DFT results

RPBE + defect scattering theory gives Si vacancy in CoSi2 (Fm-3m) (remark: not checked against measurements) a specific residual resistivity (dilute limit) of 19.5 μΩ cm per at.%.
ωB97M-V//r2SCAN+rVV10 predicts that the reaction O-H* + MoO2Br2 → O-MoO2Br* + HBr on amorphous SiO2 surface with an OH density of 4.1 nm⁻² (1.45 nm² cell) (remark: r2SCAN+rVV10 missed its lab check on barriers; one patch of a glass that a learned potential made; the slab has a lower form) has a reaction barrier from the adsorbed state of 0.87 eV and a transition-state energy relative to the separated reactants of 0.01 eV.
ωB97M-V//ωB97X-D3(BJ) predicts that the gas-phase ion-pair formation e⁻ + SiCl3(dmp) → SiCl3⁻ + dmp⁺ (rearranged) + e⁻ (dmp: 3-dimethylaminopropyl) (remark: not checked against measurements) has an Eth (thermochemical, 0 K) of 5.95 eV.
HSE06 on r2SCAN geometries predicts that an O atom (neighbours Zn at 1.94 Å (which has 4 O), Zn at 1.97 Å (4 O), Zn at 2.04 Å (4 O), In at 2.08 Å (5 O); 2.96 Å from the defect) at an O vacancy holding one H (charge +1; as H on metal; the missing O was bonded to 3 In; nearest metals In at 2.1 Å, In at 2.1 Å, In at 2.2 Å, Zn at 2.9 Å and Ga at 3.4 Å) in amorphous InGaZnO4 (cooled at 3 K/ps) (remark: such values missed their lab check; a learned potential made the glass; the sign means little, as η is near 1) has a ¹⁷O QCC (C_Q) of 2.53 MHz and an asymmetry parameter of the nuclear quadrupole interaction of 0.99.
GGA-PBEsol gives the band of the N-C stretch of CH3 bonded to N (mixed with the C-C stretch of CH3 bonded to C; 2 modes per cell) at the reacting site after the step Si-H* + Hf(NEtMe)4 → Si-Hf(NEtMe)3* + HNEtMe on H–Si(100)(2×1) with one Si–H bond per dimer atom (1.2 nm² cell) (remark: not checked against measurements; the product may have lower forms; rough, from few k-points) an IIR per cell (in-plane, x + y) of 150 km/mol.
r²SCAN gives an H atom (of a hydroxyl; nearest O at 0.977 and 2.00 Å; its O has Zn at 2.05 Å (which has 4 O), Zn at 2.05 Å (4 O), Ga at 2.19 Å (5 O)) at interstitial H (charge +1; as a hydroxyl; nearest metals Zn at 2.4 Å, Zn at 2.4 Å, Zn at 2.5 Å, Ga at 2.6 Å and Ga at 2.7 Å) in amorphous GaZnO_x (Ga/Zn = 1/1) (remark: such values missed their lab check, which had only other elements; a learned potential made the glass; includes a lasting rearrangement of the glass) a ²H QCC (C_Q) of 0.258 MHz and an asymmetry parameter of the nuclear quadrupole interaction of 0.07.
PBEsol (partly with r2SCAN force constants) + T-matrix and Boltzmann transport predicts that an Ag_In center in c-In2O3 (C2-symmetric In site, neutral, 1e20 defects/cm³) (remark: the same calculation in r2SCAN missed its lab check; the change in the bonds probably reaches beyond the atoms calculated) has a phonon thermal conductivity at room temperature with the defect's mass mismatch but unchanged force constants of 12.8 W/(m K) and a κL (300 K, defect IFC perturbation only) of 12.1 W/(m K).
GGA-PBEsol predicts that indium-doped wurtzite GaN (4.17% of cation sites) (stress-free, one quasi-random Ga46In2N48 cell, single domain) (remark: the same calculation in r2SCAN+rVV10 missed its lab check) has a d33 piezoelectric coefficient of 2.8 pm/V, a d31 piezoelectric coefficient of -1.5 pm/V, a d15 piezoelectric coefficient of -3.4 pm/V and an effective piezoelectric coefficient d33,f of a clamped film along c of 2.07 pm/V.